DFT results

We ran harmonic transition-state theory on optB88-vdW//rev-vdW-DF2 on the loss of one H atom from adsorbed SiH3 to the W(110) surface, leaving SiH2* and H* (remark: the same calculation in rev-vdW-DF2 missed its lab check on barriers) and found that its log10(k_rev/s⁻¹) at 300 °C, per site at unit coverages is 9.2.